Calculated properties

AgCuCdSiTe4 (I-4) by HSE06 with spin-orbit coupling where it matters, at 300 K → density-of-states mass of the holes in HSE06 0.56 mₑ
MgCdPo2 (#160) by HSE06 → calculated least direct gap 0.84 eV, calculated band gap with spin-orbit coupling 0.00 eV
Mn7F16 (#2) by r2SCAN+U → shear modulus 24 GPa, Young's modulus 64 GPa
MgCdTe2 (#115), silver-on-magnesium substitution (Ag(Mg)) by the study of a defect (r2SCAN+rVV10, against HSE06's band edges, with one trapped carrier's self-interaction removed) → defect's formation energy in mid-gap, under the growth that favours it 0.33 eV
KSmF4 (#62) by r²SCAN → shear modulus 33 GPa, Young's modulus 86 GPa
ceria (ceric oxide), interstitial sodium (Na(i)) by the study of a defect in HSE06 (with r2SCAN's lattice and size correction) → defect's donor level by HSE06, below the conduction-band bottom 0.44 eV, defect's deepest level by HSE06, from the nearer band edge 0.44 eV
MgGaH5 (#62) by r²SCAN → formation energy -0.06 eV/atom
ThCr2Si2C (#123) by LDA → volume 13.6 Å³/atom